First-principles data

SG4 run on K2HfTaO6 (space group Fm-3m), Rb substituting for K, 1 in 8 finished: DOS near E_F (about ±0.4 eV) = 0.484 states/eV per atom
MACE-MPA-0 (machine-learned potential) run on MgZn5GeO8 (space group Immm, orthorhombic) finished: transverse elastic wave velocity in the polycrystal = 3.138 km/s, Debye temperature from elastic constants = 475.5 K
r²SCAN run on Ru2Ni3AlSi4 (space group Cmmm, orthorhombic) (remark: doubtful: the cell and its end members may not have kept one structure) finished: mixing enthalpy with respect to Cmmm Ru2Ni3Al5 and Cmmm Ru2Ni3Si5 = -53.19 meV atom⁻¹
PBEsol+DMFT run on CoAg2Al2 (space group I4mm, tetragonal) finished: largest screened d-shell local moment in the paramagnetic phase = 0.432 μB, maximum equal-time d-shell moment = 1.408 μB
HSE06 run on BaSrSn2Se4 (space group P2/m, monoclinic), P_Se defect (next to 1 Ba, 3 Sn and 2 Sr), substitution level 1/16 (remark: doubtful: it includes the strain energy of another functional's geometry) finished: substitution energy = 2.3 eV
r2SCAN+D3(BJ) run on Hf3V2S10 (space group C2/m, monoclinic) finished: DOS near E_F (about ±0.4 eV) = 0.332 states/eV per atom, spin polarization ratio near the Fermi energy = 75.89 %, maximum local spin moment = 1.094 μB
GGA-PBEsol run on Heusler YCu2In(110), 9.2 Å slab finished: γ_surf = 1.4 J/m^2
GGA-PBEsol run on AgPdZnSi2 (space group C2, monoclinic) finished: B_0 = 113 GPa